DFT results

According to r2SCAN, the (010) surface plane of Nb$_5$B$_6$ (space group Cmmm) (Nb termination above B and B) has a mean surface energy of 3.37 J/m² and a mean tensile surface stress averaged over directions of 5.5 N/m.

At the r2SCAN level, the filled skutterudite Fe4P12Tb(211) surface (P-terminated, with FeP2 (out of Fe2P2) and P beneath and, on the other side, P-terminated, with Fe (out of Fe2P2), P, P and P beneath) shows a mean surface energy of 1.86 J/m² and a mean tensile surface stress averaged over directions of 0.1 N/m.

According to r2SCAN, the (0001) surface plane of MgZr$_4$C$_3$ (space group R$\bar{3}$m) (Mg termination above Zr and, on the other side, Zr termination above C) has a mean surface energy of 1.31 J/m² and a mean tensile surface stress averaged over directions of 0.4 N/m.

According to r2SCAN, the (101) surface of La4Sn2O (space group I4/mmm) (ending in LaO over La and, on the other side, ending in La over Sn) has a mean surface energy of 0.82 J/m² and a mean tensile surface stress averaged over directions of 0.7 N/m.

At the r2SCAN level, the (110) surface of Ta4Fe4Si7 (space group I4/mmm) (ending in Si (out of 3 Si) over 4 Fe and, on the other side, ending in 2 Si (out of 3 Si) over 2 Si, Ta, 2 Fe, 2 Ta, Ta2Si4, 2 Ta, 2 Fe, Ta, 2 Si, 3 Si and 4 Fe) shows a mean surface energy of 2.33 J/m² and a mean tensile surface stress averaged over directions of 1.8 N/m.

At the r2SCAN level, the (11-1) surface of Ba2SrWO6 (space group C2/m) (ending in O over 2 Ba and, on the other side, ending in O over SrWO2) shows a mean surface energy of 0.86 J/m², a filled surface states above valence top of 0.46 eV and a mean tensile surface stress averaged over directions of 1.0 N/m.

At the r2SCAN level, the (011) surface plane of Sc$_4$AgAl$_3$ (space group Pmmm) (ScAl termination above ScAl and ScAl and, on the other side, ScAg termination above ScAl) shows a mean surface energy of 1.55 J/m² and a mean tensile surface stress averaged over directions of 1.9 N/m.

At the r2SCAN level, the (110) surface plane of BeGeAsP (space group Cc) (a half-occupied layer of As termination above Be) shows a mean surface energy of 1.12 J/m², an empty surface states below conduction bottom of 0.68 eV and a mean tensile surface stress averaged over directions of 2.8 N/m.

At the r2SCAN level, the (110) surface of Nd5Ga3 (space group I4/mcm) (ending in 2 Nd over Nd2Ga2 and, on the other side, ending in Ga over Nd4Ga2) shows a mean surface energy of 1.08 J/m² and a mean tensile surface stress averaged over directions of 0.8 N/m.

At the r2SCAN level, the (111) surface plane of YCuAgIn (space group F$\bar{4}$3m) (a half-occupied layer of Cu termination above Y and, on the other side, a half-occupied layer of Cu termination above In) shows a mean surface energy of 1.25 J/m² and a mean tensile surface stress averaged over directions of 1.4 N/m.

According to r2SCAN, the (001) surface plane of Fe$_6$GaGe (space group P4/mmm) (FeGe termination above 2 Fe and, on the other side, 2 Fe termination above FeGa) has a mean surface energy of 2.08 J/m² and a mean tensile surface stress averaged over directions of 2.3 N/m.

According to r2SCAN, the (100) surface plane of HfZr$_3$N$_4$ (space group Pm$\bar{3}$m) (Zr$_2$N$_2$ termination above HfZrN$_2$ and, on the other side, HfZrN$_2$ termination above Zr$_2$N$_2$) has a mean surface energy of 1.61 J/m² and a mean tensile surface stress averaged over directions of 3.4 N/m.

At the r2SCAN level, the (110) surface plane of V$_5$CrSi$_2$ (space group P$\bar{4}$m2) (2 Si termination above 2 V and, on the other side, 2 V termination above VCr) shows a mean surface energy of 2.69 J/m² and a mean tensile surface stress averaged over directions of 1.7 N/m.

According to r2SCAN, the (101) surface plane of K2NiF4-type C2S (a half-occupied layer of Ca termination above O) has a mean surface energy of 1.38 J/m², a filled surface states above valence top of 0.40 eV, an empty surface states below conduction bottom of 2.28 eV and a mean tensile surface stress averaged over directions of 0.9 N/m.

At the r2SCAN level, the (001) surface plane of Zr$_2$Pt$_2$GaBi (space group I$\bar{4}$2d) (2 Pt termination above Zr$_2$GaBi and, on the other side, Zr$_2$GaBi termination above 2 Pt) shows a mean surface energy of 1.90 J/m² and a mean tensile surface stress averaged over directions of 2.0 N/m.

At the r2SCAN level, the (101) surface of HoIr2Si2 (space group I4/mmm) (ending in Ho over Ir and, on the other side, ending in Ir over Si) shows a mean surface energy of 2.28 J/m² and a mean tensile surface stress averaged over directions of 0.9 N/m.